Calculated properties

potassium gallium lead sulfide (KGaPbS4) in I-4 by DD-r2SCANH => computed direct band gap 3.075 eV
PaAsSe in P4/nmm by MACE-MPA-0 (machine-learned potential) => ΔH_f -1.17 eV atom⁻¹
scandium vanadium oxide (ScV2O6) in C2/m by SevenNet-0 (machine-learned potential) => bulk modulus K 82 GPa
Co3Al3Si in R-3m by PBEsol+DMFT => computed electronic band gap 0.00 eV
iron titanium silicide (FeTi2Si2) in C2/m by PBEsol => ΔH_f -0.79 eV atom⁻¹
TaTiNb5Pd intermetallic in Immm by PET-MAD-S 1.6 (machine-learned potential) => shear modulus (VRH average) 40.61 GPa, VRH-averaged elastic modulus E 111.2 GPa, VRH Poisson's ratio 0.369, isotropic aggregate V_P 4.540 km/s, polycrystalline transverse sound velocity 2.066 km/s, elastic Debye temperature θ_D 267.3 K
WHfS2Te2 in P-3m1, -0.5% biaxial strain in the (0001) plane by rev-vdW-DF2 => V/N 22.1 Å³ per atom
V2Mo2SeTe7 in P3m1, on the lattice of W2Mo2SeTe7 by HSE06 => highest spin magnetic moment among all atomic sites 1.414 μB